Simulation summary

formula  system  method  transition-state interatomic distance of the Sb–As bond made in the reaction [angstrom]  transition-state interatomic distance of the C–As bond made in the reaction [angstrom]  R(Sb-C) in the transition-state geometry, bond broken [angstrom]  lower bound on ν_imag at the transition state [cm-1]
(2×2) reconstruction of clean InAs(111)B  reaction Sb(CH3)3(g) → Sb(CH3)2* + CH3* (dissociative adsorption) at two atoms of one trimer (bare As and bare As), surface cell area 1.92 nm²  r²SCAN+rVV10  3.84  2.90  3.70  69